Al$_{2}$Ca [I4/mmm], using the CaMg$_{2}$ cell parameters
functional: LAK
density of states N(E) averaged over approximately E$_{F}$ ± 0.2 eV: 0.414 states/eV per atom

Ga$_{3}$N$_{2}$As [I-4m2], -4.5% (100) biaxial strain
functional: PBE
density of states N(E) averaged over approximately E$_{F}$ ± 0.2 eV: 0.120 states/eV per atom
E$_{strained}$ − E$_{unstrained}$: 45.31 meV atom⁻¹
mean in-plane stress σ$_{∥}$ (positive = tensile): -10.55 GPa